compound & symmetry & system & theory & remark & result \\
\hline
tetragonal CoNi8 & I4/mmm, No. 139 & - & LDA & - & DOS within ~0.2 eV of EF 1.452 states/eV per atom; spin polarization near the Fermi level -76.64 %; maximum local spin moment 1.703 μ_B \\
monoclinic Ba2SrAl2As4 & C2/m, No. 12 & - & PET-OMAD-S (machine-learned potential) & - & formation enthalpy -0.94 eV/atom \\
orthorhombic Sn2F3I & Cmcm, No. 63 & - & DD-PBE0 & - & calculated Eg (direct) 3.944 eV \\
tetragonal Sr2Au & I4/mcm, No. 140 & - & LDA & doubtful: it includes the strain energy of another functional's geometry & formation enthalpy -0.52 eV/atom \\
tetragonal TaAgZn2 & P4mm, No. 99 & using the TaCuZn2 cell parameters & r²SCAN & - & DOS within ~0.2 eV of EF 0.278 states/eV per atom; Fermi-surface average of vF 7.750 10⁵ m/s; orientationally averaged unscreened plasma frequency 5.779 eV; ħω_p,ab 6.261 eV; c-axis unscreened plasma energy 4.667 eV; mean ρ0 × λ over crystal directions 12.34 10⁻¹⁶ Ω m² \\
Mn2W & C2/m & - & PBEsol & - & net magnetic moment μ 0.75 μB/atom \\
orthorhombic Ba2SrO3 & Cmcm, No. 63 & - & DD-r2SCANH & - & calculated bandgap energy 4.97 eV \\
orthorhombic Al4CS4 & Cmc21, No. 36 & - & MACE-MPA-0+D3(BJ) (machine-learned potential) & - & atomic volume 19.3 Å³/atom \\